crystal  method  remark  dissociation energy (T = 0 K) [eV]
BCl(OH)⁻(g, loosely bound complex) → B(OH)(g) + Cl⁻(g)  ωB97M-V//ωB97X-D3(BJ)  not checked against measurements  1.51